Calculated properties

methylated a-SiO2 representing SiOCH, with surface densities of 2.8 nm⁻² for Si-CH3 and 1.4 nm⁻² for OH, reaction O-[C3H9Si]* + CoCp2 → O-Co(C5H5)* + [C3H9Si]C5H5 (CoCp2 = bis(cyclopentadienyl)cobalt) at a full inhibitor layer of (dimethylamino)trimethylsilane (bound by SiMe3(NMe2) + H* → SiC3H9* + C2H7N; 0.7 per nm²), 1.45 nm² cell by r²SCAN+rVV10 (remark: not checked against measurements; a higher saddle may lie on the way; from a constrained structure, not a true saddle; one patch of a glass that a learned potential made; the slab may have a lower form) => transition-state energy relative to the separated reactants 2.29 eV, Ea from the adsorbed state 2.88 eV